Calculated properties

formula  symmetry  case  method  remark  result
amorphous InGaZnO4 of low density (5.24 g/cm³)  -  In atom (bonded to 6 O at 2.11 to 2.40 Å), defect-free, quenched sample 1  HSE06 on r2SCAN geometries  such values missed their lab check, which had only other elements; a learned potential made the glass; the sign means little, as η is near 1  quadrupole coupling C_Q of ¹¹⁵In -110 MHz
gaseous LaOCl  -  name: chlorooxolanthanum  binary-encounter-Bethe (BEB) theory on Hartree-Fock orbitals with an ωB97M-V threshold  not checked against measurements; Hartree-Fock's electronic state may differ from DFT's  total electron-impact ionization cross section at 70 eV 10.7 Å²; total electron-impact ionization cross section at 100 eV 10.4 Å²; total electron-impact ionization cross section at 200 eV 8.16 Å²; total electron-impact ionization cross section at 500 eV 4.76 Å²; total electron-impact ionization cross section at 1000 eV 2.88 Å²
perovskite SrTiO3 with 1 Sc substituting for Ti and 1 H interstitial per 8 formula units  -  most favorable arrangement found, cell and ions relaxed, space group P1, referred to pseudo-cubic axes a ≤ b ≤ c  GGA-PBEsol  not checked against measurements; the cell is polar, so this may be a frozen ferroelectric's response; its symmetry isn't settled; omits the quantum motion that keeps real SrTiO3 non-polar; includes local shifts around the defects  ionic polarization from formal charges 11.6 μC/cm²
clean GaN(10-10) surface  -  reaction B(C2H5)3(g) → B(C2H5)2* + C2H5* (dissociative adsorption; B(C2H5)2 goes to the N atom and C2H5 to the Ga atom) at two top atoms that surface each other across a trough (bare Ga and bare N), 1.32 nm² supercell  r2SCAN+rVV10  this method missed its lab check on barriers  activation barrier (from the adsorbed state) 0.55 eV; transition-state energy (relative to the separated reactants) -1.09 eV; reverse barrier 0.79 eV; overall barrier (largest rise from any state to a later one) 0.55 eV
amorphous Si3N4 with 4.3 NH2 and 4.3 NH per nm²  -  reaction [C5HF6O2]* + RuO4 → [C5HF6O2]O2RuO2* at a full inhibitor layer of hexafluoroacetylacetone (enol) (bound by Hhfac + NH2* → C5HO2F6* + NH3; 1.7 per nm²), 1.16 nm² cell, gas at 10 Pa  transition-state theory on optB88-vdW//r2SCAN+rVV10  not checked against measurements; its edge-sharing tetrahedra may be unusually reactive; its electronic state is in doubt; one patch of a glass that a learned potential made; the slab has a lower form; with estimated vibrations  log10 of the reverse rate constant in s⁻¹ (250 °C) 4.2
a-Si4O5N2  -  reaction Si-O + H2O → Si-OH + H-O of one molecule with one Si-O bond, for one representative 1.61 Å Si–O bond, attacked Si coordinated by 3 O and 1 N, leaving O by 2 Si, Si–O–Si angle 149°  r2SCAN+rVV10  not checked against measurements; a learned potential made the glass  energy of the molecule beside the bond before it reacts (relative to the free gas and the empty glass) -0.19 eV
Ru  Fm-3m  substitutional Pt on the Ru site at the (111) intrinsic stacking fault, vs. its position in the bulk host  r2SCAN (VASP)  not checked against measurements  site energy (1.1 Å from the fault's middle, in hexagonal stacking) 0.450 eV; site energy (3.2 Å from the fault's middle, in cubic stacking) 0.108 eV; site energy (5.4 Å from the fault's middle, in cubic stacking) -0.028 eV; site energy (9.8 Å from the fault's middle, in cubic stacking) -0.016 eV
bare tungsten(110)  -  reaction RuCp2 → C10H9Ru* + H* (by C-H scission; RuCp2 = bis(cyclopentadienyl)ruthenium), surface cell area 1.13 nm²  optB88-vdW//r2SCAN+rVV10  r2SCAN+rVV10 missed its lab check on barriers; crowded by its periodic images; the adsorbed molecule has a nearly broken bond  activation barrier (from the adsorbed state) 0.12 eV
substitutional Zn on the Sc site at the Σ5 (210)[001] symmetric tilt grain boundary in L1₂-ordered Al3Sc  -  solute concentration at the boundary of 1 atom/1.12 nm²  r²SCAN  not checked against measurements; the solute relaxes over 1 Å off that site  segregation energy from a substitutional site in bulk Al3Sc (negative if bound) (most stable site) -0.98 eV
Cu2O(100) with 5.6 bridging OH per nm² (a model of copper's native oxide)  -  reaction [C5H7O2]* + Hf(NMe2)4 → NMe2* + [C5H7O2]Hf(NMe2)3* (Hf(NMe2)4 = tetrakis(dimethylamido)hafnium) at a full inhibitor layer of acetylacetone (enol) (bound by Hacac + OH* → C5H7O2* + H2O; 2.8 per nm²), 1.43 nm² cell  rev-vdW-DF2//r2SCAN+rVV10  not checked against measurements; from a constrained structure, not a true saddle  transition-state energy (relative to the separated reactants) 1.34 eV; activation barrier (from the adsorbed state) 1.85 eV
Rh2Si  Pnma  (101) surface, outer planes as cut: Rh/Si/Si/Rh at depths of 0.0/0.2/1.3/1.5 Å, axes: 5.5 × 3.9 × 7.4 Å  RPBE//rev-vdW-DF2  not checked against measurements  work function 4.39 eV
HCl-mediated Si–O bond scission in the SiO2 model cluster Si(OSiH3)F2-OSiH3 in water  -  3 further explicit waters, etchant at 1 mol/L, its parts already together, a second alternative to the lowest path found, associative path  DLPNO-CCSD(T)/CBS//B3LYP-D4 plus ωB97M-V/SMD solvation  this method missed its lab check  Gibbs energy barrier at 25 °C (largest rise from the reactants or any minimum reached first) 101.5 kJ/mol
reaction CH2N* → CH2* + N* on Si-terminated ZrSi2(021) (axes c < a < b)  -  -  harmonic transition-state theory on rev-vdW-DF2  this method missed its lab check on barriers  log10 of the forward rate constant in s⁻¹ (200 °C) 4.8; log10 of the forward rate constant in s⁻¹ (300 °C) 6.3; log10 of the forward rate constant in s⁻¹ (400 °C) 7.3; log10 of the backward rate constant in s⁻¹ (300 °C, per site at unit coverages) 1.0
a-Al2O3 with OH coverage of 7.2 nm⁻²  -  B atom (bonded to 3 H, and to O of the surface) of intact adsorbed BH3, adsorbed at a surface density of 0.90 × 10¹⁴ per cm²  r2SCAN ΔSCF on r2SCAN+rVV10 geometries  its lab check passed, but had no case like this; one small patch, and a learned potential made the glass; the surface is metastable, as it has a lower form; a bond of the surface opens  core-level B 1s binding energy (from the vacuum level of the adsorbate-free surface, calibrated to one measured line) 193.89 eV
complexation reaction [Ge(C2H3O2)(OH)3(H2O)] + C2H4O2 ⇌ [Ge(C2H3O2)(C2H4O2)(OH)3] + H2O in aqueous medium  -  ligand, in any protonation state: acetate  LC-ωPBE-D3(BJ)/SMD//B3LYP-D4 with no outer waters  not checked against measurements, and ωB97M-V/SMD's mean absolute error on binding constants is 8.1 log units  log10 of the equilibrium constant at 25 °C 0.1
transition state in the aqueous cleavage of the Si-O bond of Si(CH3)3-OSi(OH)3 (a cluster model of a silylated oxide or low-k film) by H2SO4  -  3 further explicit waters, etchant at 1 mol/L, its parts already together, direct path with no adduct; at this point: Si-O forms, Si-O breaks and 2 H transfers  B3LYP-D4/C-PCM  -  Si-O distance (bond to the leaving group) 1.986 Å; magnitude of the imaginary frequency 115 cm-1; Si-O distance (forming bond) 2.183 Å; angle between the forming bond and the bond to the leaving group 174 degrees
BN  F-43m  interstitial Li, charge +1  GGA-PBEsol  -  distance from Li to N (the 4 nearest N) 1.62 Å; stretching force constant between Li and N (the 4 nearest N) 15.0 eV/Å²; distance from Li to B (the 6 nearest B) 1.89 Å; stretching force constant between Li and B (the 6 nearest B) 6.9 eV/Å²
lone Cd atom on a free-standing graphene membrane with a divacancy, 4 of its perimeter carbon atoms being replaced by O  -  adsorption site, 70-atom periodic sheet  r2SCAN+rVV10  -  work function (on the atom's side) 4.11 eV
gas-phase ion-pair formation e⁻ + SnMe3(NC4H8) → SnMe3⁻ + NC4H8⁺ (rearranged) + e⁻  -  ligand: pyrrolidino  B2GP-PLYP-D3(BJ)//ωB97X-D3(BJ)  not checked against measurements  thermochemical threshold energy at 0 K 6.37 eV
amorphous HfO2 with 6.7×10¹⁴ OH/cm²  -  reaction O-H* + SiH4 → O-SiH3* + H2, surface cell area 1.19 nm²  ωB97M-V//r2SCAN+rVV10  r2SCAN+rVV10 missed its lab check on barriers; one patch of a glass that a learned potential made  activation barrier (from the adsorbed state) 0.98 eV; transition-state energy (relative to the separated reactants) 0.53 eV
peroxide defect formed by hole self-trapping (charge state +2) in amorphous In-Ga-Zn-O (In:Ga:Zn = 2:1:1)  -  on atoms within a few Å of an O site at the VBM, initial bond lengths O–Zn 1.92, 1.98, 2.09 Å and O–In 2.13 Å  r²SCAN  a learned potential made the glass; not checked against measurements, and a related check on crystals missed; a single hole may be bound too weakly; one site in one model  transition level below conduction band (+2/+1) 1.27 eV; transition level above valence band (+2/+1) 0.08 eV
fcc Cu(111) / fcc Rh(111) interface  -  listed bottom to top, common cell with 13:12 surface unit cells, peak strain 1.1%, successive crystals' close-packed directions rotated 16°  GGA-PBEsol  the same calculation in r2SCAN missed its lab check; an idealized interface  work of adhesion (between the lower Cu and the upper Rh) 3.48 J/m²
HF-mediated In–P bond scission in the InP model cluster InCl2(H2O)-PH2 in water  -  3 additional explicit waters, etchant concentration 1 mol L⁻¹, via initial coordination of the entering ligand to the metal, not the lowest route located  ωB97M-V/SMD//B3LYP-D4  this method missed its lab check; rough, as a constrained structure stands in for a saddle; the metal has fewer neighbors than in many solids, so may react far more easily than its film; the metal may hold too few waters; ωB97M-V's barriers on metals are below measured ones  Gibbs energy barrier at 25 °C (largest rise from the reactants or any minimum reached first) 68.2 kJ/mol
bare Mo(110)  -  C atom (in C5H15N2Si; bonded to 3 H and N; C-N 1.47 Å; one of 2 alike) of reacted SiMe2(NMe2)2 (split into C5H15N2Si (on Mo) and CH3 (on Mo)), coverage 0.89 per nm²  PBEsol ΔSCF on r2SCAN+rVV10 geometries  not checked against measurements; other products may be lower  core-level C 1s binding-energy shift (relative to C bonded to 3 H and N in gaseous SiMe2(NMe2)2, after adding the adsorbate-free surface's work function) -0.68 eV